Simulation summary

tetragonal Au₂SiTe₄(101) slab in I4̄2m, tetragonal, thickness t = 5.2 Å by HISS => average DOS within approximately ±0.2 eV of the Fermi level 0.482 states/eV per atom
Fe5Si in P-3m1 by PBEsol (remark: doubtful: the average over energy may be far from the value at the Fermi level itself, and can even change the other way) => average DOS within approximately ±0.4 eV of the Fermi level 0.883 states/eV per atom, spin polarisation of the electronic states near the Fermi level 5.10 %
YVO3 in Pnma, (001) surface, 7.8 Å film by HSE12s => magnetic moment 0.40 μB per atom
orthorhombic Hf₂Si₈TiZr in C222, orthorhombic, neutral zirconium antisite on the hafnium site, vs. pure elements, 24 atoms/cell by LDA (remark: doubtful: it includes the strain energy of another functional's geometry) => defect formation enthalpy ΔHf -0.17 eV
chalcopyrite copper indium sulfide in I4̄2d, tetragonal, titanium on the copper site, 10% Ti doping by r²SCAN => a-axis lattice constant 5.561 Å, unit cell dimension c 11.21 Å, average nearest-neighbor distance at the 4-coordinate dopant site 2.432 Å, change in average atomic volume 2.209 %
rhombohedral C₂HfTa in R3̄m, rhombohedral, neutral missing carbon atom, vs. pure elements, 28 atoms/cell by PET-OMat-S (machine-learned potential) => defect formation enthalpy ΔHf 1.03 eV
Cu2MoCl6, neutral Cu vacancy in a sheet, 36-atom cell by WC => vacuum work function 5.83 eV
hexagonal AuSiSr in P6̄m2, hexagonal, tin on the silicon site, 1 of 8 replaced by TM => average DOS within approximately ±0.4 eV of the Fermi level 0.546 states/eV per atom
A15 Cr₃Ge, tin on the germanium site, 1 of 8 replaced by HSE06 (remark: doubtful: it includes the strain energy of another functional's geometry) => energy of substitution 1.94 eV
As4Se3 in R-3m, Te substituting for Se (6-fold site), 1 in 21 by r2SCAN+D3(BJ) => calculated ε(lowest unoccupied) − ε(highest occupied) 0.036 eV
hexagonal CoLa in P6₃/mmc, hexagonal, iridium on the cobalt site, 1 of 16 replaced by PBEsol => average DOS within approximately ±0.4 eV of the Fermi level 0.825 states/eV per atom, spin polarisation of the electronic states near the Fermi level -6.37 %, maximum spin magnetic moment on a single atom 0.804 μB
orthorhombic GaLa₂Si₅ in Amm2, orthorhombic by r²SCAN => average DOS within approximately ±0.4 eV of the Fermi level 0.381 states/eV per atom
YRuSi in P4/nmm, (100) surface, 18.7 Å film by HISS (remark: doubtful: it includes the strain energy of another functional's geometry) => surface energy γ 1.97 J m-2
rock-salt ThC in Fm-3m, (001) surface, 5.3 Å film by PET-OMat-S (machine-learned potential) => surface energy γ 0.64 J m-2
trigonal nickel diselenide in P3̄m1, trigonal, free-standing 2D crystal, 2-layer stack by HISS => calculated band gap 0.00 eV
ZrTi2VN4 in F222, neutral V-on-Ti antisite (site 2 of 2), 32-atom cell, from the pure elements by PBEsol (remark: doubtful) => defect formation enthalpy ΔHf 1.62 eV